cubic tetranickel nitride, biaxially strained by -2.4% in the (001) plane by DFT (LDA) => theoretical electronic band gap 0.00 eV
HfZr$_{2}$Zn$_{3}$ [P4/mmm] by DFT (LDA) => heat of formation -0.29 eV atom⁻¹
chalcopyrite copper gallium telluride, uniaxial ε_[100] = +3%, ε$_{⊥}$ = 0 by hybrid DFT (HSE06) => average nearest-neighbor distance ⟨d$_{NN}$⟩ 2.636 Å, min. Te–1NN distance 2.626 Å, d$_{max}$ from Te to its first coordination shell 2.665 Å
VNi$_{2}$ [Cmcm] by hybrid DFT (HSE06) => density of states N(E) averaged over approximately E$_{F}$ ± 0.4 eV 0.379 states/eV per atom, spin polarization P close to the Fermi level -7.09 %, largest local magnetic moment (spin contribution) 0.598 Bohr magnetons
In2AlGaS2TeSe [Pm] by DFT-PBEsol => volume 24.5 Å^3/atom
LaAuAs [P63/mmc] by SevenNet-l3i5 (machine-learned potential) (remark: doubtful: it relaxed to a cell whose proportions differ from the given one's by over 8%) => bulk modulus K 70 GPa
Cs$_{2}$ZrBr$_{5}$I [I4mm], biaxially strained by -1.6% in the (100) plane by DFT (r2SCAN) => lowest zone-centre optic mode frequency (negative when imaginary) 22.28 1/cm, relative permittivity ε$_{r}$ (electronic contribution, averaged over directions) 3.390, mean long-wavelength refractive index 1.841
Al2In2PAsSb2 [Cm], -0.5% uniaxial strain along [100] by MACE-MPA-0 (machine-learned potential) => E$_{strained}$ − E$_{unstrained}$ 0.166 meV atom⁻¹, uniaxial stress (+ tensile, − compressive) -0.377 GPa
HfRuIrGa [F$\bar{4}$3m] by PET-OMAD-S (machine-learned potential) => Hill shear modulus 104.1 GPa, polycrystalline Young's modulus (Hill) 269.6 GPa, elastic tensor component C$_{11}$ 351.2 GPa, elastic tensor component C$_{12}$ 152.9 GPa, elastic tensor component C$_{44}$ 107.5 GPa, Poisson's ratio ν$_{H}$ in the Hill approximation 0.295
SrLuO$_{4}$ [Cm] by DFT-PBEsol => Hill shear modulus 25.64 GPa, polycrystalline Young's modulus (Hill) 70.31 GPa, Poisson's ratio ν$_{H}$ in the Hill approximation 0.371, polycrystalline P-wave velocity 4.390 km/s, v$_{t}$ (polycrystal) 1.988 km/s, θ$_{D}$^el 277.4 K
cadmium silicon phosphide (CdSiP$_{2}$) [I$\bar{4}$2d], biaxially strained by +2% in the (100) plane by hybrid DFT (HSE06) => theoretical electronic band gap 2.15 eV; vs measured: unstrained CdSiP2 (I-42d): band gap = 2.2 eV
ordered Cs$_{2}$S$_{0.5}$Te$_{0.5}$ [R$\bar{3}$m] by DFT (r2SCAN) => theoretical minimum direct band gap 2.359 eV
ZrNb$_{3}$C$_{4}$ [Pm$\bar{3}$m] by DFT (r2SCAN) => volume 11.6 Å^3/atom
CsRb2InBr4 [P2/m], +1.2% uniaxial strain along [010] by DFT-PBEsol => volume 40.3 Å^3/atom
Rb2CdHgSb2 [P-6m2] by DFT-PBEsol => heat of formation -0.37 eV atom⁻¹
Hf$_{2}$Mn$_{3}$Fe [R$\bar{3}$m] by hybrid DFT (HSE06) (remark: doubtful) => heat of formation 0.05 eV atom⁻¹